When NiTi (P31m) (at 2 GPa) is calculated with PBEsol, the net magnetic moment is 0.00 μB/atom.